Computed values

compound	space group	case	method	remark	result
AlNaGe	No. 129	-	PBEsol	doubtful	near-Fermi-level density of states (DOS, window half-width ≈ 0.2 eV) 0.149 states/eV per atom
AlB2-type TaB2	P6/mmm	+5.4% shear strain between [1-100] and [0001]	WC	-	near-Fermi-level density of states (DOS, window half-width ≈ 0.2 eV) 0.315 states/eV per atom; average Fermi velocity 8.831 10⁵ m/s
TaNbAg2	P4/mmm	-	r²SCAN	doubtful	near-Fermi-level density of states (DOS, window half-width ≈ 0.2 eV) 0.887 states/eV per atom
rock-salt HgS	Fm-3m	-	PBEsol	-	near-Fermi-level density of states (DOS, window half-width ≈ 0.2 eV) 0.456 states/eV per atom; average Fermi velocity 5.736 10⁵ m/s; E − EZB 121.1 meV per atom
IrO2	No. 136	biaxially strained by -0.75% in the (100) plane	r²SCAN	-	near-Fermi-level density of states (DOS, window half-width ≈ 0.2 eV) 0.472 states/eV per atom; isotropically averaged Drude plasma energy 3.936 eV; ρ × λ (directional average) 11.88 10⁻¹⁶ Ω m²; strain-induced change in total energy 1.311 meV per atom; mean in-plane stress σ∥ (positive = tensile) -2.662 GPa
MoZr	No. 221	-	PBEsol	-	near-Fermi-level density of states (DOS, window half-width ≈ 0.2 eV) 1.659 states/eV per atom; average Fermi velocity 4.656 10⁵ m/s; isotropically averaged Drude plasma energy 8.666 eV; ρ × λ (directional average) 3.896 10⁻¹⁶ Ω m²
hcp Cd	P63/mmc	+1.5% shear strain between [0001] and [11-20]	PBEsol	-	near-Fermi-level density of states (DOS, window half-width ≈ 0.2 eV) 0.236 states/eV per atom; average Fermi velocity 13.16 10⁵ m/s; isotropically averaged Drude plasma energy 7.973 eV; ρ × λ (directional average) 11.87 10⁻¹⁶ Ω m²; strain-induced change in total energy 0.190 meV per atom; tangential stress 0.173 GPa
Pd2HfSi2	No. 139	with the lattice vectors of HfNi2Si2	LDA	-	near-Fermi-level density of states (DOS, window half-width ≈ 0.2 eV) 0.464 states/eV per atom
Cu2LiGe	No. 225	-	PBEsol	-	near-Fermi-level density of states (DOS, window half-width ≈ 0.2 eV) 0.230 states/eV per atom; average Fermi velocity 10.84 10⁵ m/s; Voigt–Reuss–Hill shear modulus 45.93 GPa; polycrystalline Young's modulus (Hill) 120.1 GPa; elastic tensor component C11 125.5 GPa; elastic tensor component C12 93.48 GPa
RhNb	No. 123	-	PBEsol	-	near-Fermi-level density of states (DOS, window half-width ≈ 0.2 eV) 0.805 states/eV per atom; average Fermi velocity 6.212 10⁵ m/s; isotropically averaged Drude plasma energy 7.711 eV; free-carrier plasma energy in the ab plane 7.658 eV; intraband plasma frequency ωp (E ∥ c) 7.815 eV; ρ × λ (directional average) 5.644 10⁻¹⁶ Ω m²
Si-II	-	-	PBEsol	-	near-Fermi-level density of states (DOS, window half-width ≈ 0.2 eV) 0.353 states/eV per atom; average Fermi velocity 12.71 10⁵ m/s; ΔE relative to the 2H diamond structure 178.6 meV per atom
MoWC2	P-6m2	-	r²SCAN	-	near-Fermi-level density of states (DOS, window half-width ≈ 0.2 eV) 0.157 states/eV per atom
hcp Re	No. 194	biaxially strained by +1.5% in the (10-10) plane	vdW-DF-C09	-	near-Fermi-level density of states (DOS, window half-width ≈ 0.2 eV) 0.797 states/eV per atom; isotropically averaged Drude plasma energy 7.706 eV; ρ × λ (directional average) 5.901 10⁻¹⁶ Ω m²; strain-induced change in total energy 14.01 meV per atom; mean in-plane stress σ∥ (positive = tensile) 9.993 GPa
CsCl-type PdMg	-	(001) plane strained biaxially by +2%, remaining dimensions unchanged	r²SCAN	-	near-Fermi-level density of states (DOS, window half-width ≈ 0.2 eV) 0.403 states/eV per atom; isotropically averaged Drude plasma energy 7.666 eV; free-carrier plasma energy in the ab plane 7.909 eV; intraband plasma frequency ωp (E ∥ c) 7.154 eV; ρ × λ (directional average) 8.359 10⁻¹⁶ Ω m²; in-plane ρλ product 8.183 10⁻¹⁶ Ω m²
W3ZrN4	No. 221	with the lattice vectors of ZrTi3N4	PBEsol	doubtful	near-Fermi-level density of states (DOS, window half-width ≈ 0.2 eV) 0.517 states/eV per atom
TiRu	Pm-3m	on the lattice of ZrRu	r²SCAN	-	near-Fermi-level density of states (DOS, window half-width ≈ 0.2 eV) 0.241 states/eV per atom; average Fermi velocity 5.227 10⁵ m/s; isotropically averaged Drude plasma energy 3.516 eV; ρ × λ (directional average) 24.52 10⁻¹⁶ Ω m²
WP	No. 187	-	r²SCAN	-	near-Fermi-level density of states (DOS, window half-width ≈ 0.2 eV) 0.363 states/eV per atom; average Fermi velocity 7.036 10⁵ m/s; isotropically averaged Drude plasma energy 6.007 eV; free-carrier plasma energy in the ab plane 5.600 eV; intraband plasma frequency ωp (E ∥ c) 6.749 eV; ρ × λ (directional average) 10.55 10⁻¹⁶ Ω m²
W2Mo	No. 71	-	r²SCAN	-	near-Fermi-level density of states (DOS, window half-width ≈ 0.2 eV) 0.678 states/eV per atom; average Fermi velocity 7.032 10⁵ m/s
NbVCB	No. 156	-	PBE	-	near-Fermi-level density of states (DOS, window half-width ≈ 0.2 eV) 0.455 states/eV per atom; average Fermi velocity 5.312 10⁵ m/s
Al2RhLi	No. 225	-	LDA	-	near-Fermi-level density of states (DOS, window half-width ≈ 0.2 eV) 0.362 states/eV per atom; average Fermi velocity 8.156 10⁵ m/s
hexagonal close-packed Mg	-	-	LAK	-	near-Fermi-level density of states (DOS, window half-width ≈ 0.2 eV) 0.315 states/eV per atom; average Fermi velocity 10.51 10⁵ m/s
In2Ni3S2 shandite	-	-	PW91	-	near-Fermi-level density of states (DOS, window half-width ≈ 0.2 eV) 0.461 states/eV per atom
gamma-TiAl	P4/mmm	at 6 GPa	r²SCAN	-	near-Fermi-level density of states (DOS, window half-width ≈ 0.2 eV) 0.773 states/eV per atom; average Fermi velocity 4.213 10⁵ m/s
NaCl-type LaS	-	biaxially strained by -1.6% in the (001) plane	PBE	-	near-Fermi-level density of states (DOS, window half-width ≈ 0.2 eV) 0.566 states/eV per atom; average Fermi velocity 6.947 10⁵ m/s; isotropically averaged Drude plasma energy 5.800 eV; free-carrier plasma energy in the ab plane 5.862 eV; intraband plasma frequency ωp (E ∥ c) 5.673 eV; ρ × λ (directional average) 11.07 10⁻¹⁶ Ω m²